Simulation summary

We ran r²SCAN + spin-orbit coupling on n-type carriers in Ba1 Ca1 O6 Se1 Sr1 [F-43m, No. 216] and found that its highest power factor over relaxation time (300 K) is 7.8 ×10¹⁰ W/(m K² s), its highest power factor over relaxation time (600 K) is 23 ×10¹⁰ W/(m K² s) and its highest power factor over relaxation time (900 K) is 37 ×10¹⁰ W/(m K² s).

When n-type carriers in Ag3 P6 Si3 Sn2 [I-43m, No. 217] is calculated with r²SCAN + spin-orbit coupling (remark: The undoped crystal's own electrons and holes change the coefficient by 10 μV/K or more up to 10¹⁹ per cm³ at 600 K and up to 10²⁰ at 900 K, and the second set's often at heavier doping and lower temperature too. Those values hang on the gap, and on giving electrons and holes the same relaxation time. r2SCAN usually makes a gap too narrow. HSE06 gives these bands a gap of 0.49 eV), the highest power factor over relaxation time (300 K) is 10 ×10¹⁰ W/(m K² s), the highest power factor over relaxation time (600 K) is 30 ×10¹⁰ W/(m K² s) and the highest power factor over relaxation time (900 K) is 45 ×10¹⁰ W/(m K² s).